DFT results

monoclinic La₆P₄SSe (C2/m, #12)
functional: SevenNet-0 (machine-learned potential)
Hill shear modulus: 29.89 GPa
Hill Young's modulus EH: 78.60 GPa
ω_max(Γ) of the simulation cell: 270.0 cm-1
E_mix (ref. La₃P₂S and La₃P₂Se, both P3̄m1): 2.487 meV atom⁻¹
νH: 0.315
polycrystalline longitudinal elastic wave velocity vl: 4.545 km/s

monoclinic I₅In₂Tl₃ (C2/m, #12)
functional: GGA-PBEsol
Hill shear modulus: 7.30 GPa
Hill Young's modulus EH: 19.30 GPa
νH: 0.321
polycrystalline longitudinal elastic wave velocity vl: 2.132 km/s
transverse sound velocity vt of the polycrystalline aggregate: 1.094 km/s

rhombohedral Al₄CdSSb₄ (R3m, #160)
functional: PET-OMat-S (machine-learned potential)
Hill shear modulus: 25.43 GPa
Hill Young's modulus EH: 64.87 GPa
single-crystal elastic constant C11: 86.22 GPa
single-crystal elastic constant C12: 30.31 GPa
single-crystal elastic constant C13: 26.39 GPa
single-crystal elastic constant C33: 95.01 GPa

hexagonal BP₂Ru₃Ti₃ (P6̄2m, #189)
functional: PET-OMat-S (machine-learned potential)
Hill shear modulus: 97.24 GPa
Hill Young's modulus EH: 251.9 GPa
single-crystal elastic constant C11: 357.4 GPa
single-crystal elastic constant C12: 133.7 GPa
single-crystal elastic constant C13: 163.1 GPa
single-crystal elastic constant C33: 237.3 GPa

rhombohedral Cd₂Hg₂S₃Te (R3m, #160)
functional: GGA-PBEsol
Hill shear modulus: 14.63 GPa
Hill Young's modulus EH: 40.26 GPa
single-crystal elastic constant C11: 78.65 GPa
single-crystal elastic constant C12: 43.94 GPa
single-crystal elastic constant C13: 38.35 GPa
single-crystal elastic constant C33: 86.62 GPa

rhombohedral CuMg₂Sr (R3m, #160)
functional: SevenNet-l3i5 (machine-learned potential)
Hill shear modulus: 12.02 GPa
Hill Young's modulus EH: 31.69 GPa
single-crystal elastic constant C11: 51.92 GPa
single-crystal elastic constant C12: 29.40 GPa
single-crystal elastic constant C13: 18.88 GPa
single-crystal elastic constant C33: 34.01 GPa

TeO3 (R-3c), at 6 GPa
functional: PET-OMAD-S (machine-learned potential)
Hill shear modulus: 89.93 GPa
Hill Young's modulus EH: 217.1 GPa
single-crystal elastic constant C11: 217.2 GPa
single-crystal elastic constant C12: 24.01 GPa
single-crystal elastic constant C13: 103.5 GPa
single-crystal elastic constant C33: 258.1 GPa

monoclinic Hg₅MgS₅Se (Cm, #8)
functional: PET-OMAD-S (machine-learned potential)
Hill shear modulus: 14.35 GPa
Hill Young's modulus EH: 39.64 GPa
ω_max(Γ) of the simulation cell: 334.2 cm-1
νH: 0.382
polycrystalline longitudinal elastic wave velocity vl: 3.295 km/s
transverse sound velocity vt of the polycrystalline aggregate: 1.441 km/s

tetragonal Hf₂InTi (P4/mmm, #123)
functional: PET-MAD-S 1.6 (machine-learned potential)
Hill shear modulus: 47.36 GPa
Hill Young's modulus EH: 121.6 GPa
single-crystal elastic constant C11: 171.5 GPa
single-crystal elastic constant C12: 31.66 GPa
single-crystal elastic constant C13: 74.09 GPa
single-crystal elastic constant C33: 139.6 GPa

orthorhombic AuPtVW (Pmmm, #47)
functional: PET-OMat-S (machine-learned potential)
Hill shear modulus: 86.87 GPa
Hill Young's modulus EH: 230.9 GPa
νH: 0.329
polycrystalline longitudinal elastic wave velocity vl: 4.497 km/s
transverse sound velocity vt of the polycrystalline aggregate: 2.270 km/s
elastic-constant Debye temperature TD: 304.3 K

monoclinic Cl₂Se₂Th (C2/m, #12)
functional: rVV10
Hill shear modulus: 10.46 GPa
Hill Young's modulus EH: 27.27 GPa
νH: 0.304

MnGa2SO3 (P1)
functional: GGA-PBEsol
remark: not the ground state
Hill shear modulus: 28.73 GPa
Hill Young's modulus EH: 76.54 GPa
ω_max(Γ) of the simulation cell: 657.8 cm-1
E_mix (ref. MnGa₂S₄ and MnGa₂O₄, both I4̄): 6.548 meV atom⁻¹
νH: 0.332
polycrystalline longitudinal elastic wave velocity vl: 5.116 km/s

monoclinic Ag₃Ga₂InTe₆ (C2, #5)
functional: GGA-PBEsol
Hill shear modulus: 15.11 GPa
Hill Young's modulus EH: 40.97 GPa
ω_max(Γ) of the simulation cell: 207.6 cm-1
E_mix (ref. AgGaTe₂ and AgInTe₂, both P4̄m2): -0.932 meV atom⁻¹
νH: 0.356
polycrystalline longitudinal elastic wave velocity vl: 3.348 km/s

orthorhombic MoV₃W (Cmcm, #63)
functional: PET-OMAD-S (machine-learned potential)
Hill shear modulus: 42.72 GPa
Hill Young's modulus EH: 120.0 GPa
ω_max(Γ) of the simulation cell: 280.6 cm-1
E_mix (ref. V₃W₂ and V₃Mo₂, both I4/mmm): 1.364 meV atom⁻¹
νH: 0.405
polycrystalline longitudinal elastic wave velocity vl: 5.078 km/s

monoclinic OSZn₂ (Pm, #6)
functional: MACE-MPA-0 (machine-learned potential)
Hill shear modulus: 32.80 GPa
Hill Young's modulus EH: 87.28 GPa
ω_max(Γ) of the simulation cell: 433.6 cm-1
E_mix (ref. ZnO and ZnS, both R3m): 66.29 meV atom⁻¹
νH: 0.330
polycrystalline longitudinal elastic wave velocity vl: 5.261 km/s

WMoNiAl (F-43m)
functional: HSE
Hill shear modulus: 69.41 GPa
Hill Young's modulus EH: 188.9 GPa
single-crystal elastic constant C11: 271.5 GPa
single-crystal elastic constant C12: 203.9 GPa
single-crystal elastic constant C44: 111.9 GPa
νH: 0.361

tetragonal Ge₂HgMgP₄ (I4̄, #82)
functional: PET-MAD-S 1.6+D3(BJ) (machine-learned potential)
Hill shear modulus: 33.58 GPa
Hill Young's modulus EH: 87.12 GPa
single-crystal elastic constant C11: 104.8 GPa
single-crystal elastic constant C12: 58.71 GPa
single-crystal elastic constant C13: 57.15 GPa
single-crystal elastic constant C33: 91.36 GPa

Ta6AlSi (Pm-3)
functional: MACE-MPA-0 (machine-learned potential)
Hill shear modulus: 98.95 GPa
Hill Young's modulus EH: 255.9 GPa
single-crystal elastic constant C11: 361.2 GPa
single-crystal elastic constant C12: 128.4 GPa
single-crystal elastic constant C44: 88.77 GPa
νH: 0.293

monoclinic ClH₂LuSe₂ (P2₁/m, #11)
functional: GGA-PBEsol
Hill shear modulus: 7.85 GPa
Hill Young's modulus EH: 20.72 GPa
νH: 0.319
polycrystalline longitudinal elastic wave velocity vl: 2.357 km/s
transverse sound velocity vt of the polycrystalline aggregate: 1.214 km/s

trigonal Al₄GaInSb₆ (P3m1, #156)
functional: GGA-PBEsol
Hill shear modulus: 27.00 GPa
Hill Young's modulus EH: 68.90 GPa
single-crystal elastic constant C11: 90.96 GPa
single-crystal elastic constant C12: 35.18 GPa
single-crystal elastic constant C13: 25.43 GPa
single-crystal elastic constant C33: 107.4 GPa

monoclinic I₄LiSc (P2/m, #10)
functional: PET-OMAD-S+D3(BJ) (machine-learned potential)
Hill shear modulus: 12.06 GPa
Hill Young's modulus EH: 30.27 GPa
νH: 0.255

monoclinic Pb₄S₂SeTe (Cm, #8)
functional: PET-OMAD-S (machine-learned potential)
Hill shear modulus: 23.41 GPa
Hill Young's modulus EH: 60.42 GPa
νH: 0.291
polycrystalline longitudinal elastic wave velocity vl: 3.131 km/s
transverse sound velocity vt of the polycrystalline aggregate: 1.701 km/s
elastic-constant Debye temperature TD: 185.6 K

rhombohedral NiYZn₄ (R3m, #160)
functional: SevenNet-l3i5 (machine-learned potential)
remark: doubtful: the cell is unstable against strain in DFT
Hill shear modulus: 12.05 GPa
Hill Young's modulus EH: 34.52 GPa
single-crystal elastic constant C11: 95.67 GPa
single-crystal elastic constant C12: 78.50 GPa
single-crystal elastic constant C13: 69.96 GPa
single-crystal elastic constant C33: 144.7 GPa

tetragonal CuNa₄O₂RbSe (P4/mmm, #123)
functional: MACE-MPA-0 (machine-learned potential)
Hill shear modulus: 17.33 GPa
Hill Young's modulus EH: 44.83 GPa
single-crystal elastic constant C11: 64.68 GPa
single-crystal elastic constant C12: 28.30 GPa
single-crystal elastic constant C13: 16.31 GPa
single-crystal elastic constant C33: 73.55 GPa

CuZn2Al (Pmm2)
functional: PET-OMAD-S (machine-learned potential)
Hill shear modulus: 31.18 GPa
Hill Young's modulus EH: 84.46 GPa
νH: 0.354
polycrystalline longitudinal elastic wave velocity vl: 4.510 km/s
transverse sound velocity vt of the polycrystalline aggregate: 2.143 km/s
elastic-constant Debye temperature TD: 301.2 K

orthorhombic FeNb₅ (Cmmm, #65)
functional: MACE-MPA-0 (machine-learned potential)
Hill shear modulus: 42.64 GPa
Hill Young's modulus EH: 119.2 GPa
νH: 0.398
polycrystalline longitudinal elastic wave velocity vl: 5.456 km/s
transverse sound velocity vt of the polycrystalline aggregate: 2.248 km/s
elastic-constant Debye temperature TD: 294.2 K

hexagonal InScTe₂ (P6₃/mmc, #194)
functional: HSE
Hill shear modulus: 21.75 GPa
Hill Young's modulus EH: 53.86 GPa
single-crystal elastic constant C11: 59.06 GPa
single-crystal elastic constant C12: 19.41 GPa
single-crystal elastic constant C13: 21.16 GPa
single-crystal elastic constant C33: 67.42 GPa

tetragonal AlCl₅Cs₂ (P4/mmm, #123)
functional: PBEsol+D3(BJ)
Hill shear modulus: 12.26 GPa
Hill Young's modulus EH: 30.22 GPa
single-crystal elastic constant C11: 34.21 GPa
single-crystal elastic constant C12: 2.24 GPa
single-crystal elastic constant C13: 12.63 GPa

tetragonal As₂MgNa₂Zn (P4̄m2, #115)
functional: PET-OMat-S (machine-learned potential)
Hill shear modulus: 16.40 GPa
Hill Young's modulus EH: 43.30 GPa
single-crystal elastic constant C11: 66.37 GPa
single-crystal elastic constant C12: 33.96 GPa
single-crystal elastic constant C13: 19.71 GPa
single-crystal elastic constant C33: 81.73 GPa

SrRh2SiAs (I4mm)
functional: PET-OMAD-S (machine-learned potential)
Hill shear modulus: 60.87 GPa
Hill Young's modulus EH: 150.9 GPa
single-crystal elastic constant C11: 195.3 GPa
single-crystal elastic constant C12: 78.88 GPa
single-crystal elastic constant C13: 64.42 GPa
single-crystal elastic constant C33: 107.9 GPa

tetragonal GaGe₂Sb (I4̄2d, #122)
functional: HSE
Hill shear modulus: 40.45 GPa
Hill Young's modulus EH: 98.39 GPa
single-crystal elastic constant C11: 96.43 GPa
single-crystal elastic constant C12: 39.42 GPa
single-crystal elastic constant C13: 37.57 GPa
single-crystal elastic constant C33: 97.94 GPa

In3Ga2AlAs6 (P-4m2)
functional: PET-OMat-S (machine-learned potential)
Hill shear modulus: 29.72 GPa
Hill Young's modulus EH: 75.19 GPa
single-crystal elastic constant C11: 99.68 GPa
single-crystal elastic constant C12: 20.84 GPa
single-crystal elastic constant C13: 39.44 GPa
single-crystal elastic constant C33: 80.68 GPa